{"formula": "rhombohedral CdBiO3(11-20)", "sg": "R3", "xc": "band alignment in G0W0 (on r2SCAN's bands)", "E_vac − E_VBM at the G0W0 level [eV]": 6.82, "E_vac − E_CBM (G0W0, most stable face) [eV]": 4.91}
{"formula": "cubic SnPtSc2", "sg": "Fm-3m", "xc": "r2SCAN+rVV10", "volume per atom [A^3/atom]": 19.8}
{"formula": "triclinic TiCd3Hg8Te12", "sg": "P1", "xc": "r2SCAN+rVV10", "total magnetic moment per atom [Bohr magnetons per atom]": 0.00}
{"formula": "rhombohedral Rh3Se8", "sg": "R-3", "xc": "r2SCAN+rVV10", "elongation of the Wulff shape": 1.07, "flatness of the equilibrium crystal shape": 1, "percentage of total facet area from the dominant form in the equilibrium morphology [%]": 24, "mean specific surface energy of the Wulff polyhedron [J/m²]": 0.943, "energy of formation for a particle 5 nanometres in size [eV atom⁻¹]": -0.332, "Wadell sphericity of the Wulff polyhedron": 0.97}
{"formula": "BiMoO4", "sg": "P2/c", "xc": "r²SCAN", "G [GPa]": 54, "Young's modulus [GPa]": 144}
{"formula": "hexagonal TiSe", "sg": "P-6m2", "xc": "r2SCAN+rVV10", "total magnetic moment per atom [Bohr magnetons per atom]": 0.00}
{"formula": "tetragonal InAc2Te(1 1 4)", "sg": "P4/mmm", "xc": "r²SCAN", "surface energy σ [J/m²]": 0.69}
{"formula": "rhombohedral GeSb3Se6", "sg": "R3", "xc": "r²SCAN", "total magnetic moment per atom [Bohr magnetons per atom]": 0.00}
{"formula": "cubic Cd3CaSe4", "sg": "P-43m", "xc": "HSE06", "calculated band gap Eg [eV]": 2.13}
{"formula": "tetragonal MnLaSb2", "sg": "P4/nmm", "xc": "r2SCAN+rVV10", "remark": "the magnetic order is undecided", "maximum local magnetic moment [μB]": 4.15, "μ_0M_s [T]": 0.00, "spin polarization ratio at the Fermi energy (absolute value) [%]": 0.00, "energy of the lowest non-ferromagnetic order relative to the ferromagnetic state [meV per magnetic atom]": -1}
{"formula": "Zr4MoZn3", "sg": "Im-3m", "xc": "r²SCAN", "G [GPa]": 44, "Young's modulus [GPa]": 118}
{"formula": "monoclinic In3AsO7", "sg": "P21/m", "xc": "DD-r2SCANH with spin-orbit coupling", "lowest direct band-to-band transition energy minus band gap in DD-r2SCANH [eV]": 0.26}
{"formula": "monoclinic CdSbO2F", "sg": "P21/m", "xc": "r2SCAN+rVV10", "total magnetic moment per atom [Bohr magnetons per atom]": 0.00}
{"formula": "triclinic Ti7Fe13O30", "sg": "P1", "xc": "r2SCAN+U", "volume per atom [A^3/atom]": 10.4}
{"formula": "Dy-123 (Cu3DyBa2O7)", "xc": "r²SCAN", "G [GPa]": 66, "Young's modulus [GPa]": 169}
{"formula": "hexagonal Nb4FeSe8", "sg": "P63/mmc", "xc": "r²SCAN", "calculated band gap Eg [eV]": 0.00, "lab value": "band gap = 0 eV (metallic, no gap)"}